Simulation summary

| Crystal | Symmetry | System | Method | Energy relative to the unstrained structure [meV/atom] | Mean biaxial stress (tension positive) [GPa] |
|---|---|---|---|---|---|
| CuAsS | P-3m1 | (10-10) biaxial strain, ε∥ = -2.4%, ε⊥ = 0 | MACE-MPA-0 (machine-learned potential) | 11.57 | -4.106 |